First-principles data

Rh_6 supported on β-Si3N4 (10-10) with 4.5 NH2 per nm² and 4.5 NH per nm², lowest heaped or upright form
functional: r²SCAN+rVV10
remark: may include a change of the surface itself; an atom lies within the surface
net Bader charge on the cluster: -0.39 e
net Hirshfeld spin moment on the cluster: 2.0 μB